With r²SCAN, we obtain for a slab model of the (100) surface of Rh4NiZn (about 13 Å thick (on the ordered crystal's own axes), with Co for the outermost Ni) a calculated band gap of 0.00 eV.
Calculations on Ag_Ru in MgRuIn2 (space group Cmcm, orthorhombic) (1 in 6) with r²SCAN yield a lattice constant a of 3.379 Å, a lattice constant b of 10.63 Å, a lattice constant c of 8.834 Å, a mean distance from the doped site to its 11 nearest neighbours of 2.999 Å and a change in volume per atom of 1.195 %.
Calculations on ordered CsAu2As0.5P0.5 (space group Amm2, orthorhombic) with GGA-PBEsol yield an electron effective mass of 0.20 m_e.
Calculations on Fe_Cr in CrMnPd6 (space group P4/mmm, tetragonal) (1 in 4) with r²SCAN yield a substitution energy of -0.18 eV.
With GGA-PBEsol, we obtain for the (010) La2Mn2CGe2 surface (space group C2/m, monoclinic) (4.1 Å film) a mean distance to the nearest neighbour of 2.171 Å, a distance between the film's outermost nuclei of 2.132 Å and a shortest distance between two atoms of 1.811 Å.
With HSE, we obtain for Nb_Mo in HfMoSi (space group P31m, trigonal) (1 in 9) a substitution energy of -0.04 eV.
Calculations on the (11-20) PbCdSTe surface (space group R3m, rhombohedral) (8.4 Å film) with GGA-PBEsol yield a surface energy of 0.28 J/m2.
With GGA-PBEsol, we obtain for neutral v_Ni (5-fold site) in HfNi2Si2 (space group P4/nmm, tetragonal) (40-atom cell, from the pure elements) a formation energy of 2.04 eV.
Calculations on ZrMn6AlInSn4 (space group P-6m2, hexagonal) with PBEsol+DMFT yield a largest lasting moment of a d shell in the paramagnet of 3.044 μB and a largest instantaneous moment of a d shell of 3.333 μB.
With r²SCAN+SOC, we obtain for Sb_Si in WTi2C2Si (space group P6_3/mmc, hexagonal) (1 in 8) (remark: doubtful: it includes the strain energy of another functional's geometry) a substitution energy of 0.62 eV.
With HSE, we obtain for the (11-20) SrTiSn3 surface (space group P6_3/mmc, hexagonal) (6.9 Å film) a work function of 4.17 eV.
With r²SCAN, we obtain for Zn3P2O8 (space group P-1, triclinic) an onset of strong absorption (10 per μm) of 6.120 eV, a reflectance at 589 nm of 7.366 %, a refractive index at 589 nm of 1.745, an extinction coefficient at 589 nm of 0.000, a refractive index at 193 nm of 2.068 and an extinction coefficient at 193 nm of 0.205.